Computed values

Q: What does r²SCAN+rVV10 on r²SCAN geometries give for one impact of a neutral 50 eV Ar atom on a-Si3N4 with F and NH (rearranged structure) (incident at 75° from the normal, on a line that passes 0.80 Å from H 0.7 Å above the top and 1.53 Å from N at the top, slab at 0 K, at the moment of the greatest force on the projectile) (remark: not checked against measurements; one trajectory, not a mean; a learned potential made the glass)?
A: The potential energy relative to the slab at rest and the projectile at infinity is 12.88 eV.

Q: What does PBE0-D3(BJ)/SMD//B3LYP-D4 with no outer waters and a literature proton hydration energy give for [Bi(C2H5O7P2)(H2O)4](aq) + H2O ⇌ [Bi(C2H5O7P2)(OH)(H2O)4]⁻(aq) + H⁺(aq) (ligand, in any protonation state: 1-hydroxyethane-1,1-diphosphonate) (remark: the same calculation in ωB97M-V/SMD missed its lab check; the method's mean absolute error on like measurements is 4.1 log units)?
A: The pKa value at 25 °C is 6.4.

Task: estimate the binary-encounter-Bethe (BEB) theory on G0W0 levels//ωB97X-D3(BJ) result for gaseous CuMe (name: methylcopper) (remark: not checked against measurements).
Answer: σ_max (total electron-impact ionization) 7.55 Å² and incident electron energy at maximum ionization cross section 95 eV

Q: What does HSE06 give for a vanadium substitutional on Si neighboring a Ge substitutional on Si in 4H-carborundum (4H polytype, charge 0, spin 1/2, on the hexagonal site of Si and the quasi-cubic site of Si, about Cs symmetry, nucleus: Si with 4 C at 1.86 to 1.90 Å, 3.15 Å from the atom with the most spin, mean of 2 alike) (remark: the isotropic part lacks core polarization)?
A: The isotropic ²⁹Si hyperfine parameter A_iso is -25.1 MHz and the A_dip(²⁹Si) (A∥ = A_iso + 2A_dip) is -1.69 MHz.

Q: What does ωB97X-D3(BJ) give for gaseous Mg(OH)(acac)⁺ (doublet, cation of: (acetylacetonato)(hydroxo)magnesium)?
A: The zero-point energy correction is 3.384 eV.

Q: What does r²SCAN give for diffusion of interstitial Ar in titanium disilicide (Cmcm) (Ar replacing Si by kick-out, maximum-energy transition state for migration along [001], coordination of Ar: 2 Ti + 8 Si, host Si shifted off lattice sites)?
A: The ħω_min of the three Ar normal modes (frozen host) is 21 meV, the second-lowest of the three local vibrational mode energies of Ar (host atoms fixed) is 28 meV and the highest of the three localised-mode energies of argon (frozen host) is 37 meV.

Task: estimate the PBEsol ΔSCF on r²SCAN+rVV10 geometries result for a C atom (bonded to 3 H and N; one of 4 alike) of intact adsorbed Hf(NEtMe)4 on clean NiSi(010) (Pnma setting, b the shortest axis) (adsorbed at an areal density of 0.44/nm²) (remark: not checked against measurements; the thin slab distorts; the surface is metastable, as it has a lower form; a charge-transfer final state, so the main line may lie higher).
Answer: core-level C 1s binding-energy shift (relative to C bonded to 3 H and N in gaseous Hf(NEtMe)4, a mean over 4 such atoms, after adding the adsorbate-free surface's work function) 0.25 eV

Task: estimate the B3LYP-D4/C-PCM result for the attack of two HF molecules in water that cleaves the Si–O bond of Si(OSiH3)(OH)2-OH (a molecular model of SiO2) (associative reaction path, 1 M etchant as a preformed complex, 3 added explicit waters) (remark: this method missed its lab check).
Answer: ΔG at 25 °C from the lower to the upper of the two points defining the ωB97M-V barrier 62.1 kJ mol⁻¹